r2SCAN+rVV10 predicts that one triplet O2 molecule in SnO2 glass (at one cell's bottleneck, in a ring of 5 Sn and 5 O atoms, centred 1.43 Å from the nearest atom of the undisturbed glass, closest contact O to O 2.15 Å, at the transition state) (remark: a learned potential made the glass; the search can miss sites where the gas takes an electron or reacts) has a net Bader charge on the molecule of -0.28 e, a guest-to-free-molecule spin moment ratio of 0.86, a guest molecule bond length of 1.253 Å, a greatest distance moved by any atom of the glass of 0.82 Å and a distortion energy of the glass matrix of 1.53 eV. r2SCAN+rVV10 gives one H2 molecule in HfAl2O5 glass (at rest in the lowest-energy site of one cell, centered 2.39 Å from the nearest atom of the pristine glass, shortest contact H–O 2.16 Å) (remark: a learned potential made the glass; for the intact gas, which may also react with the glass) a net Bader charge on the molecule of -0.01 e, a guest molecule bond length of 0.748 Å, a greatest distance moved by any atom of the glass of 0.12 Å and a distortion energy of the glass matrix of 0.05 eV. r2SCAN+rVV10 predicts that one Cl2 molecule in GeS2 glass (saddle-point configuration at one amorphous cell's bottleneck, nearest atom 1.91 Å from the bottleneck center in the gas-free matrix, minimum penetrant–matrix distance Cl–S 3.06 Å) (remark: a learned potential made the glass; for the intact gas, which may also react with the glass) has a net Bader charge on the molecule of -0.06 e, a guest molecule bond length of 1.981 Å, a greatest distance moved by any atom of the glass of 1.79 Å and a distortion energy of the glass matrix of 1.06 eV. r2SCAN+rVV10 gives one triplet O2 molecule in amorphous Hf2Si2O5N2 (at one cell's lowest site, centred 2.44 Å from the nearest atom of the undisturbed glass, closest contact O to O 2.64 Å, at rest) (remark: a learned potential made the glass; the search can miss sites where the gas takes an electron or reacts) a net Bader charge on the molecule of -0.05 e, a guest-to-free-molecule spin moment ratio of 0.98, a guest molecule bond length of 1.223 Å, a greatest distance moved by any atom of the glass of 0.20 Å and a distortion energy of the glass matrix of 0.10 eV. r2SCAN+rVV10 gives one H2 molecule in CaMgSi2O6 glass (at one cell's bottleneck, in a ring of 2 Ca, 1 Mg, 4 Si and 7 O atoms, centred 1.47 Å from the nearest atom of the undisturbed glass, closest contact H to O 1.75 Å, at the transition state) (remark: a learned potential made the glass; bonds of the glass change) a net Bader charge on the molecule of -0.02 e, a guest molecule bond length of 0.753 Å, a greatest distance moved by any atom of the glass of 0.72 Å and a distortion energy of the glass matrix of 0.51 eV.